Calculations on Tl2Te (#164) with PET-OMat-S (machine-learned potential) (remark: without LO-TO splitting) yield a highest zone-center phonon of 73 cm⁻¹.

With r²SCAN0, we obtain for CsAgSnCl6 (#149) ([11-20]–[1-100] shear strain: +6.75%) a computed band gap of 4.34 eV.

Calculations on In7N3As3Sb (#44) (uniaxial strain ∥ [001]: -1.6%) with PET-OMAD-S (machine-learned potential) yield a volume of 22.6 Å³ per atom.

With LDA, we obtain for Hg4Be3Se2Te5 (#160) a computed band gap of 0.00 eV.

Calculations on Y2S2Te (Immm) with LDA yield a highest zone-centre vibration of the computed cell of 327.4 cm⁻¹.

Calculations on AgCu2 (P63/mmc) with r2SCAN yield a formation energy of 0.14 eV per atom.

With GFN1-xTB (tight binding), we obtain for InB3N3P (#160) a volume of 10.1 Å³ per atom.

Calculations on Au6SnSb (#225) with PBEsol yield a formation energy of 0.01 eV per atom.

With RPA@r²SCAN, we obtain for YTiB4 (Pmmm) (1 + 1 superlattice) a formation energy of -0.77 eV per atom.

With PET-OMAD-S (machine-learned potential), we obtain for SnPbGe4 (#44) a volume of 27.3 Å³ per atom.

Calculations on Ti3Ga5 (#47) with HSE12 yield a lowest optical phonon at the zone centre (negative if imaginary) of 114.2 cm⁻¹.

Calculations on MgCd2ZnSO3 (#6) (uniaxial strain ∥ [010]: +1.6%) with LDA yield a computed smallest direct gap of 0.434 eV.

Calculations on RuPtCuAl (Pmmm) with r2SCAN yield a lowest optical phonon at the zone centre (negative if imaginary) of 98.32 cm⁻¹.

With r2SCAN, we obtain for Y3PdAl3Si2 (P-62m) a volume of 19.4 Å³ per atom.

With PBEsol, we obtain for ordered Sr0.5Ca1.5Zn (#123) an elastic constant C33 of 43.27 GPa, an elastic constant C44 of 15.25 GPa, a Drude plasma energy (mean over directions) of 3.681 eV, a Drude plasma energy (in the basal plane) of 3.927 eV, a resistivity times mean free path, ρλ (mean over directions) of 17.71 10⁻¹⁶ Ω m² and a resistivity times mean free path, ρλ (in the basal plane) of 16.80 10⁻¹⁶ Ω m².

With r2SCAN, we obtain for Ta4Nb3 (#139) a volume of 18.0 Å³ per atom.

Calculations on TaCo2Cu (#123) with SevenNet-l3i5 (machine-learned potential) yield a shear modulus (Hill average) of 68.14 GPa, a Young's modulus (Hill average) of 185.0 GPa, an elastic constant C11 of 327.7 GPa, an elastic constant C12 of 102.5 GPa, an elastic constant C13 of 203.5 GPa and an elastic constant C33 of 293.7 GPa.

Calculations on CrC (#63) with LDA (remark: doubtful: it includes the strain energy of another functional's geometry) yield a formation energy of 0.20 eV per atom.

Calculations on PdAu2Sn4 (#166) with HSE06 yield a volume of 23.0 Å³ per atom.

With AM05, we obtain for La5YAu4Ag2 (#107) (remark: doubtful: it includes the strain energy of another functional's geometry) a formation energy of -0.54 eV per atom.

With EAM (force field), we obtain for L12 Co3Pt a shear modulus (Hill average) of 54.65 GPa, a Young's modulus (Hill average) of 149.8 GPa, an elastic constant C11 of 229.1 GPa, an elastic constant C12 of 175.4 GPa, an elastic constant C44 of 87.62 GPa and a Poisson's ratio (Hill average) of 0.371.

With r2SCAN, we obtain for NaMg4SbBi2 (P4/mmm) a computed smallest direct gap of 0.809 eV.

With MACE-MPA-0 (machine-learned potential), we obtain for ZrPd3Au2 (Cmmm) (+2% biaxial strain in the (001) plane) a lowest optical phonon at the zone centre (negative if imaginary) of 67.06 cm⁻¹.

With vdW-DF2, we obtain for Nb3CuAu2Zn6 (#65) (uniaxial strain ∥ [010]: -3.6%) a density of states within about 0.4 eV of the Fermi level of 0.470 states/eV per atom and a uniaxial stress, positive in tension of -1.644 GPa.